Simulation summary

YMg2Ga (P4/mmm) was studied in r2SCAN, where its ρλ product along the least favorable axis equals 20.2 ×10⁻¹⁶ Ω m².
Within r2SCAN, Cu₂Se₃ (Fdd2, No. 43) is found to have a zz component of the Cu electric-field-gradient tensor in its principal axis system of -2.15 ×10²¹ V/m², an electric field gradient asymmetry η at the copper nucleus of 0.64, a magnitude of the Cu quadrupole coupling constant of 11.4 MHz and a Cu NQR frequency ν_NQR (highest line) of 6.09 MHz.